Simulation summary

HSE06 run on Ca5Sb2As2(100) slab in Cmce, As-terminated, with 2 Ca beneath, from the bulk band edges finished: conduction band minimum below the vacuum level = 3.9 eV